DFT results

compound; space group; case; measured; method; remark; result
Ta2NbMoB4; Amm2; -; -; r2SCAN; -; "a 6.285 Å; lattice parameter b 3.257 Å; c 8.636 Å"
Co8RuS8; #139; Cl_S (4-fold site), 1-in-16 replacement; -; r2SCAN; -; "a 6.929 Å; c 9.802 Å; mean dopant–neighbour distance over the 4 closest atoms 2.156 Å; relative change in mean atomic volume 0.502 %"
SnAuHf4N2; #187; -; -; r2SCAN; -; "a 3.258 Å; c 14.12 Å; density ρ 13.54 g/cm³; mean nearest-neighbour distance 2.427 Å; shortest interatomic distance 2.236 Å"
zinc-blende HgTe; -; -; a = 6.429 Å (sphalerite, 298 K); r2SCAN; -; a 6.573 Å
L12 Ru3Nb; -; Pb_Nb, 1-in-8 replacement; -; r2SCAN; -; "a 3.885 Å; mean dopant–neighbour distance over the 12 closest atoms 2.803 Å; relative change in mean atomic volume 1.059 %"
VCo3; Pm-3m; Cd substituting for Co, 1 in 24; -; r2SCAN; -; "a 3.507 Å; mean dopant–neighbour distance over the 12 closest atoms 2.576 Å; relative change in mean atomic volume 2.723 %"
Sr2GeO4; #11; -; -; r2SCAN; -; "a 5.741 Å; lattice parameter b 5.863 Å; c 6.964 Å"
Mn8NbHf3; #156; Ti_Hf (next to 1 Hf, 12 Mn and 3 Nb), 1-in-9 replacement; -; PBEsol; -; "a 4.799 Å; c 7.945 Å; mean dopant–neighbour distance over the 16 closest atoms 2.821 Å; relative change in mean atomic volume -0.946 %"
BaLa2Te4; Cmcm; -; -; r2SCAN; -; "a 4.668 Å; lattice parameter b 15.27 Å; c 15.76 Å"
SrAgVTe3; P21/m; -; -; r2SCAN; -; "a 8.315 Å; lattice parameter b 4.268 Å; c 9.854 Å; density ρ 6.203 g/cm³; mean nearest-neighbour distance 2.885 Å; interaxial angle β in the conventional cell 105.6 degrees"
rutile MgF2; P42/mnm; Ag substituting for Mg, 1 in 8; -; HSE06; -; "a 4.675 Å; c 3.135 Å; mean dopant–neighbour distance over the 6 closest atoms 2.186 Å; relative change in mean atomic volume 4.111 %"
MnIr3; P-6m2; -; -; PBEsol; -; "a 2.683 Å; c 8.480 Å; density ρ 19.83 g/cm³; mean nearest-neighbour distance 2.553 Å; shortest interatomic distance 2.509 Å"
GaCu4Ge; #12; -; -; r2SCAN; -; "a 6.323 Å; lattice parameter b 15.53 Å; c 4.232 Å"
BeCN2; #122; -; -; HSE06; -; "a 7.765 Å; c 5.021 Å; density ρ 2.152 g/cm³; mean nearest-neighbour distance 1.343 Å; shortest interatomic distance 1.216 Å"
Zn7MgO8; #121; N_O (next to 4 Zn), 1-in-16 replacement; -; r2SCAN; -; "a 4.523 Å; c 18.43 Å; mean dopant–neighbour distance over the 4 closest atoms 1.936 Å; relative change in mean atomic volume -0.102 %"
gamma-CuTi; -; -; a = 3.107, c = 5.919 Å (γ, B11); r2SCAN; -; "a 3.102 Å; c 5.862 Å"
GaPd4La2As3; #21; Au_Pd (site 3 of 3), 1-in-12 replacement; -; r2SCAN; -; "a 6.127 Å; lattice parameter b 6.149 Å; c 10.44 Å; mean dopant–neighbour distance over the 5 closest atoms 2.619 Å; relative change in mean atomic volume 0.812 %"
stishovite (SiO2); #136; Se_Si, doped with 12.5% selenium; -; HSE06; -; "a 4.254 Å; c 2.720 Å; mean dopant–neighbour distance over the 6 closest atoms 1.951 Å; relative change in mean atomic volume 5.826 %"
Cu2GeTe3; #9; -; -; r2SCAN; -; "a 7.314 Å; lattice parameter b 12.69 Å; c 7.350 Å"
Ni4PdTi; #216; In_Pd, 1-in-4 replacement; -; r2SCAN; -; "a 6.625 Å; mean dopant–neighbour distance over the 16 closest atoms 2.807 Å; relative change in mean atomic volume 1.497 %"
orthorhombic CuGeO3; -; P_Ge, 1-in-6 replacement; -; r²SCAN+rVV10; not the ground state; "a 8.219 Å; lattice parameter b 2.929 Å; c 4.867 Å; mean dopant–neighbour distance over the 4 closest atoms 1.552 Å; relative change in mean atomic volume 0.580 %"
ThCr2Si2-type Co2RbSe2; -; -; -; r2SCAN; -; "a 3.840 Å; c 14.87 Å; density ρ 5.473 g/cm³; mean nearest-neighbour distance 2.662 Å; shortest interatomic distance 2.456 Å"
NiZrB4; #65; Pt_Ni, 1-in-4 replacement; -; r2SCAN; -; "a 7.176 Å; lattice parameter b 9.164 Å; c 3.332 Å; mean dopant–neighbour distance over the 10 closest atoms 2.304 Å; relative change in mean atomic volume 3.002 %"
Rh6VZr; #123; -; -; r2SCAN; -; "a 3.851 Å; c 7.717 Å"
Pt2Eu3; #148; -; -; PBEsol; -; "a 8.813 Å; c 17.06 Å"
Sn3Ti5; #193; As_Sn, 1-in-12 replacement; -; r2SCAN; -; "a 8.008 Å; c 5.410 Å; mean dopant–neighbour distance over the 11 closest atoms 2.817 Å; relative change in mean atomic volume -1.355 %"
Ir3PtNi4Si8; Pm; -; -; r2SCAN; -; "a 5.352 Å; lattice parameter b 3.387 Å; c 11.68 Å"
GaIn2PAs2; #1; -; -; r2SCAN; -; "a 5.889 Å; lattice parameter b 7.226 Å; c 8.319 Å"
CuCo4Ru2; #156; Al_Co (site 6 of 8), doped with 4.17% aluminum; -; r2SCAN; -; "a 2.592 Å; c 28.76 Å; mean dopant–neighbour distance over the 12 closest atoms 2.557 Å; relative change in mean atomic volume 0.541 %"
SnHg2SiP4; #40; -; -; r2SCAN; -; "a 8.191 Å; lattice parameter b 8.164 Å; c 11.19 Å; density ρ 5.966 g/cm³; mean nearest-neighbour distance 2.346 Å; average nearest-neighbor distance around Hg (CN = 4) 2.554 Å"
Ru3Nb2Ca; #123; -; -; r2SCAN; -; "a 3.185 Å; c 10.19 Å"
Zn4As2Se; Cmcm; Bi substituting for As (6-fold site), 1 in 8; -; r2SCAN; -; "a 6.709 Å; lattice parameter b 11.29 Å; c 8.072 Å; mean dopant–neighbour distance over the 6 closest atoms 2.732 Å; relative change in mean atomic volume 3.102 %"